First-principles data

BEEF-vdW predicts that NiMoSb2 [#194] has a density of states N(E) averaged over approximately E_F ± 0.2 eV of 0.510 states/eV per atom.

r2SCAN predicts that SnGe4Si7 [P3m1] has a ΔE_f of 0.06 eV per atom.

HSE06 predicts that Pb3Cd2S5 [#139] (+1.5% (100) biaxial strain) has a volume of 24.7 Å3/atom.

LDA gives AtBr2F [#36] a ΔE_f of -0.79 eV per atom.

HSE06 gives Mo2Cr3C2 [C2/m] a computed band gap of 0.00 eV.

PBEsol+SOC predicts that CsTiS2 [R3m] (remark: doubtful) has a density of states N(E) averaged over approximately E_F ± 0.2 eV of 0.497 states/eV per atom.

r2SCAN gives hexagonal tungsten(VI) oxide [#191] a m_e* of 0.28 m_e. Experiment gives WO3 (P21/c) an electron mass of 0.9 m_e (298 K, approximate value).

vdW-DF-cx gives Ta2Mo2CN3 [#156] a computed band gap of 0.00 eV.